Computed values

Al₃P₂As (P3m1), antimony dopant on an arsenic site, substituted fraction x = 1/4 by r2SCAN+D3(BJ)-ATM (remark: doubtful: it includes the strain energy of another functional's geometry) => ΔE_sub 1.2 eV
lithium silicide (Li₂Si) (R3̄m), indium dopant on a silicon site, substituted fraction x = 1/8 by r²SCAN => ΔE_sub 0.3 eV